Computed values

compound, symmetry, system, method, remark, ΔE_sub [eV]
Bi2 La7 N2 Sb1, I4/mmm, "Si_Bi center, substitution level 1/4", GGA-PBEsol, -, 1.18
pentaniobium trisilicide, Fmmm, "Pt_Nb center (11-fold site), substitution level 1/20", r²SCAN, doubtful, 1.28
Ga1 N2 S1 Zr4, P6̄m2, "Hf_Zr center (site 2 of 2), substitution level 1/16", r2SCAN+SOC, -, 0.13
Br1 Cl2 Cs4 H1, P2/m, "Rb_Cs center (next to 2 Br, 3 Cl and 1 H), substitution level 1/16", vdW-DF, doubtful: it includes the strain energy of another functional's geometry, 0.16
Hf2 Se8 Sn1 Zr1, P3m1, "S_Se center (site 2 of 8), substitution level 1/24", vdW-DF2, -, -0.58
Ag2In, P-6m2, "Sn substituting for In (site 1 of 3), 1 in 16", r²SCAN, -, 0.46
C5 Mo1 Ta2 Zr2, Cm, "B_C center (next to 6 Ta), substitution level 1/15", GGA-PBEsol, -, 0.03
Cs1 Fe1 Li1 S2, Cmme, "Br_S center, substitution level 1/12", PET-OMat-S+D3(BJ) (machine-learned potential), -, 0.28
Co1 Ga5 Sr1, P4/mmm, "La_Sr center, substitution level 1/4", HSE, -, -1.54
plumbic oxide, Pnma, "Nb_Pb center, substitution level 1/8", TM, doubtful: it includes the strain energy of another functional's geometry, -6.39
Cu1 Ga1 Zr1, Pnma, "Mn_Cu center, substitution level 1/8", SevenNet-0 (machine-learned potential), -, 0.43
Bi1 La3 O1, R3̄m, "C_O center, substitution level 1/7", GGA-PBEsol, -, 5.11
Al2 Pd1, Fm3̄m, "Ru_Pd center, substitution level 1/16", GGA-PBEsol, doubtful, 1.16
PdZn8, I4/mmm, "Ag substituting for Zn (next to 2 Pd and 10 Zn), 1 in 24", r2SCAN+D3(BJ)-ATM, -, -0.08
Al1 Br1 H6 O4, C2/c, "Te_Br center, substitution level 1/4", r²SCAN, -, 3.06
Al2 As6 Ga1 In3, Pm, "Zn_Al center (site 2 of 2), substitution level 1/4", r2SCAN+D3(BJ)-ATM, -, 1.20
Mo1 Nb5 Ti2, I4/mmm, "W_Nb center (14-fold site), substitution level 1/20", r2SCAN+SOC, doubtful: it includes the strain energy of another functional's geometry, 0.04
dinickel germanide, P6₃/mmc, "As_Ge center, substitution level 1/12", optB88-vdW, doubtful: it includes the strain energy of another functional's geometry, 0.35
chalcopyrite ZnSnP2, I-42d, "Sc substituting for Zn, 1 in 10", r²SCAN, -, -0.17
Au4 Cu1, I4/mmm, "In_Au center (next to 8 Au and 4 Cu), substitution level 1/20", r2SCAN+SOC, doubtful: it includes the strain energy of another functional's geometry, -0.28
CuAlSe2, P42/m, "Cd substituting for Cu, 1 in 8", LDA, doubtful: it includes the strain energy of another functional's geometry, 0.62
Na3Pt10Si5, R32, "Au substituting for Pt (site 1 of 3), 1 in 20", HSE, -, 0.40
B2 Co3 Lu1, P6/mmm, "Zr_Lu center, substitution level 1/6", r²SCAN, -, -0.30
Ca2 F2 Te1, I4/mmm, "Na_Ca center, substitution level 1/10", HSE, doubtful: it includes the strain energy of another functional's geometry, 2.39
La3 Pd4 Zn4, C2/m, "Ga_Zn center, substitution level 1/12", HSE, -, -0.46
Sr2Ca2Au, C2/m, "K substituting for Sr, 1 in 12", HSE, "doubtful: the cells may differ in a second way, such as a distortion that only some of them made, so their differences needn't come from the stated change", 0.47
ZrIr2, I41/amd, "Nb substituting for Zr, 1 in 8", PET-MAD-S 1.6 (machine-learned potential), -, 0.71
Ba1 Rh2 Zn2, I4/mmm, "Sr_Ba center, substitution level 1/5", BEEF-vdW, doubtful: it includes the strain energy of another functional's geometry, -0.02
ZrTi2SnS8, P2/m, "Nb substituting for Sn, 1 in 4", r2SCAN+D3(BJ), -, -2.20
BaRu2AsP, I4mm, "Pb substituting for As, 1 in 5", r2SCAN+rVV10, -, 2.20
cubic trihafnium tetranitride, I4̄3d, "Ag_Hf center, substitution level 1/24", SOGGA11, -, 9.81
Ag1 Al9 Cu1 Ti1, P4mm, "Cd_Al center (next to 8 Al, 2 Cu and 2 Ti), substitution level 1/36", PET-OMAD-S (machine-learned potential), -, 0.37